orthorhombic PdCs₂Te₂ in Immm, No. 71
functional: mBEEF
volume per atom: 40.0 A^3/atom

cubic Al₂OsTi in F4̄3m, No. 216
functional: BEEF-vdW
volume per atom: 14.6 A^3/atom

BeSe in P-3m1
functional: rVV10
volume per atom: 18.7 A^3/atom

tetragonal Ca₄AsSbO in I4mm, No. 107, (100) in-plane biaxial strain of -0.8%
functional: LDA
volume per atom: 22.5 A^3/atom